r2SCAN run on ZrRhSn (space group P-62c, No. 190) finished: states at Fermi level with spin-orbit coupling = 0.40 per eV per atom
r2SCAN run on LaRhBi (space group Pnma, No. 62) finished: states at Fermi level with spin-orbit coupling = 0.84 per eV per atom
r2SCAN+rVV10 run on SnTeI6 (space group C2/m, No. 12) finished: states at Fermi level with spin-orbit coupling = 0.04 per eV per atom
r2SCAN run on CrB-type NdPt finished: states at Fermi level with spin-orbit coupling = 0.64 per eV per atom
r2SCAN+rVV10 run on Ba3Au4P2 (space group C2/m, No. 12) finished: states at Fermi level with spin-orbit coupling = 0.19 per eV per atom
r2SCAN+rVV10 run on BiCu2Te2 (space group P63/mmc, No. 194) finished: states at Fermi level with spin-orbit coupling = 0.36 per eV per atom
r2SCAN run on Ba2Pd6AuSi (space group C2/m, No. 12) finished: states at Fermi level with spin-orbit coupling = 0.33 per eV per atom
r2SCAN run on HfZrNi4Ga2 (space group P-6m2) finished: states at Fermi level with spin-orbit coupling = 0.60 per eV per atom
r2SCAN run on LiSmSn2 (space group Cmcm, No. 63) finished: states at Fermi level with spin-orbit coupling = 0.26 per eV per atom
r2SCAN run on CuTe (space group C2/m, No. 12) finished: states at Fermi level with spin-orbit coupling = 0.49 per eV per atom
r2SCAN run on SrAu6Ge (space group R-3m, No. 166) finished: states at Fermi level with spin-orbit coupling = 0.36 per eV per atom
r2SCAN run on VW (space group Imma, No. 74) finished: states at Fermi level with spin-orbit coupling = 0.83 per eV per atom, cohesive energy with spin-orbit coupling = 6.19 eV/atom
r2SCAN run on Fr2K(CO3)2 (space group C2/m, No. 12) finished: states at Fermi level with spin-orbit coupling = 0.84 per eV per atom
r2SCAN run on BaRh2SnP (space group I4mm, No. 107) finished: states at Fermi level with spin-orbit coupling = 0.40 per eV per atom
r2SCAN run on HfNi2Pt (space group Cmcm, No. 63) finished: states at Fermi level with spin-orbit coupling = 0.22 per eV per atom, cohesive energy with spin-orbit coupling = 5.82 eV/atom
r2SCAN+rVV10 run on BaZn2SnBi (space group P4/nmm, No. 129) finished: states at Fermi level with spin-orbit coupling = 0.26 per eV per atom
r2SCAN+rVV10 run on La3Pd2Sb4 (space group C2/m) finished: states at Fermi level with spin-orbit coupling = 0.33 per eV per atom
r2SCAN run on SrNiIrSn2 (space group I-4m2, No. 119) finished: states at Fermi level with spin-orbit coupling = 0.55 per eV per atom
r2SCAN run on Y2RhIr3Ge4 (space group P-4m2) finished: states at Fermi level with spin-orbit coupling = 0.49 per eV per atom
r2SCAN+rVV10 run on CsZnZrTe3 (space group P21/m) finished: states at Fermi level with spin-orbit coupling = 0.13 per eV per atom
r2SCAN run on Ba4PdAu2 (space group C2/m) finished: states at Fermi level with spin-orbit coupling = 0.57 per eV per atom
r2SCAN run on Ca2Pt4GeSi3 (space group P-4m2, No. 115) finished: states at Fermi level with spin-orbit coupling = 0.40 per eV per atom
r2SCAN run on La4NiSb (space group P21/m) finished: states at Fermi level with spin-orbit coupling = 0.77 per eV per atom
r2SCAN+rVV10 run on La6Bi2PTe3 (space group C2/m, No. 12) finished: states at Fermi level with spin-orbit coupling = 0.41 per eV per atom